Calculations on the originally bare (10-10) face of wurtzite-type ZnO after uptake of 6.0 HBr molecules per square nanometer (surface area of 1.34 nm² per cell) with HSE06//r2SCAN+rVV10 (remark: a rebuilt layer, which a real surface needn't reach) yield an Ev of the slab's upper half relative to E_vac of -7.69 eV and a conduction band minimum of the slab's upper half relative to vacuum of -5.73 eV.